Simulation summary

According to PET-OMAD-S (machine-learned potential), monoclinic Al₅AsSb₄ in Cm has a bulk modulus of 54 GPa.
At the PET-OMat-S+D3(BJ) (machine-learned potential) level, Ga4In4AsP3Sb4 in P3m1 shows a bulk modulus of 55 GPa.
According to PET-OMat-S (machine-learned potential), Ni2GeSi in Pmc21 has a bulk modulus of 148 GPa.
According to MACE-MPA-0 (machine-learned potential), monoclinic AlGaB₃N₂P₃ in Cm has a bulk modulus of 85 GPa.
According to PET-OMat-S (machine-learned potential), CdMnTe2 in P-3m1 has a bulk modulus of 47 GPa. Measurements on Cd0.5Mn0.5Te (alloy, zincblende, F-43m) find a bulk modulus of 40 GPa (ultrasonic).
At the PET-OMat-S+D3(BJ) (machine-learned potential) level, BiSbSe3 in R3m shows a bulk modulus of 39 GPa.
According to PET-OMat-S (machine-learned potential), Nb2VB3 in I4/mmm has a bulk modulus of 231 GPa.
According to PET-OMat-S (machine-learned potential), orthorhombic Y₃TlZnAs₂P₂ in Cmm2 has a bulk modulus of 37 GPa.